Simulation summary

Task: estimate the HSE06@PBE result for Si2CO6 in C2.
Answer: theoretical bandgap energy 8.07 eV

Task: estimate the GGA-PBE result for In2PbP2 in Cmcm (-0.8% uniaxial strain along [100]).
Answer: theoretical bandgap energy 0.00 eV

Task: estimate the SCAN result for cubic tantalum carbide (remark: without LO-TO splitting).
Answer: highest-frequency Γ mode without LO–TO splitting 531 cm^-1

Task: estimate the rev-vdW-DF2 result for GeBi3SbS7 in P3m1.
Answer: directionally averaged hole effective mass (harmonic mean) 0.322 m0

Q: What does GGA-PBEsol give for La2TaSbO8 in Cm (+1% biaxial strain parallel to (010))?
A: The volume is 13.7 A^3/atom.

Q: What does GGA-PBE give for hexagonal lithium phosphide (-0.5% biaxial strain parallel to (11-20))?
A: The theoretical lowest direct bandgap is 2.132 eV.

Q: What does GGA-PBE give for TiV2TaO8 in Pm?
A: The volume is 10.9 A^3/atom.

Task: estimate the r²SCAN result for ordered CdSe0.5Te0.5 in R3m.
Answer: theoretical bandgap energy 0.65 eV